Formula  Space group  Case  Functional  Remark  Result  measured
orthorhombic Co4NiAl3  Cmmm, orthorhombic  -  SOGGA11  -  near-Fermi-level density of states (DOS, window half-width ≈ 0.4 eV) 0.851 states/eV per atom; spin polarisation of the electronic states near the Fermi level -14.92 %; maximum site-projected spin moment 0.357 Bohr magnetons  -
monoclinic TiSnS3Se  Pm, monoclinic  -  HISS  doubtful: the step to a band edge, which was taken from another method's bands, may not hold here  theoretical bandgap energy 1.31 eV  -
Ag2CdGeS4  Pmn21  Si substituting for Ge, 1 in 4  SCAN+rVV10  -  theoretical largest Eg near the Fermi energy 1.075 eV; theoretical ε(lowest unoccupied) − ε(highest occupied) 1.075 eV  undoped Ag2CdGeS4 (orthorhombic): band gap = 2.32 eV
ZnMoF6  -  two-dimensional (2D) nanosheet  r2SCAN  -  VBM depth below vacuum 6.59 eV  -
(100)-oriented tetragonal La3Co2Si2N3 surface  I4/mmm, tetragonal  t_film = 5.7 Å  PBEsol  -  surface energy γ 1.89 J/m^2  -
CdGeP2 chalcopyrite  -  Se(Cd) center, 1 of 10 replaced  HISS  -  theoretical largest Eg near the Fermi energy 1.990 eV; theoretical ε(lowest unoccupied) − ε(highest occupied) 1.990 eV  undoped CdGeP2 (chalcopyrite, I-42d): band gap = 1.72 eV (298 K, direct)
orthorhombic CoTeBr  Pmmn, orthorhombic  neutral Te(Co) center, 24 atoms/cell  r²SCAN+rVV10  -  near-Fermi-level density of states (DOS, window half-width ≈ 0.4 eV) 0.350 states/eV per atom; spin polarisation of the electronic states near the Fermi level -4.03 %; net spin magnetisation per cell 1.475 Bohr magnetons; maximum site-projected spin moment 0.487 Bohr magnetons  -
Co4NiCu  P3m1  (11-20) surface, 4.9 Å film  HSE06  doubtful: it includes the strain energy of another functional's geometry  surface energy γ 1.66 J/m^2  -
tetragonal Sc2IrPd3Si4  P-4m2, tetragonal  neutral Si(Pd) center (5-fold site), 40-atom supercell, referenced to the pure elements  PBEsol  -  E_form 1.56 eV  -
(100)-oriented tetragonal Ni6GeTe2 surface  I4mm, tetragonal  t_film = 3.7 Å  PBEsol  -  mean NN distance 2.384 Å; z_max − z_min of the slab's atomic positions 3.501 Å; shortest interatomic distance 2.296 Å  -
GeS2  I-42d  Na substituting for Ge, 1 in 10  PBEsol  -  net spin magnetisation per cell 1 Bohr magnetons; maximum site-projected spin moment 0.260 Bohr magnetons  -
(101)-oriented tetragonal LaInOSe2 surface  P4/nmm, tetragonal  t_film = 7.8 Å  N12  -  electron affinity χ 2.61 eV  -
trigonal PdCo2NiGe2  P3m1, trigonal  Fe(Ni) center, 1 of 6 replaced  optB88-vdW  doubtful  net spin magnetisation per cell 3.512 Bohr magnetons  -
tetragonal Pd2CuIn  I4/mmm, tetragonal  -  r²SCAN+SOC  -  near-Fermi-level density of states (DOS, window half-width ≈ 0.4 eV) 0.268 states/eV per atom  -
ScInSe2  R-3m  -  PBEsol  -  lowest zone-center optical phonon frequency (negative if imaginary) 55.25 cm⁻¹  -
tetragonal Fe5Pt2PdNi2  P4mm, tetragonal  Mo(Fe) center (next to 4 Fe and 8 Ni), 10% Mo substitution  PBEsol  -  near-Fermi-level density of states (DOS, window half-width ≈ 0.4 eV) 0.889 states/eV per atom; spin polarisation of the electronic states near the Fermi level -34.79 %; net spin magnetisation per cell 27.05 Bohr magnetons; maximum site-projected spin moment 2.841 Bohr magnetons  -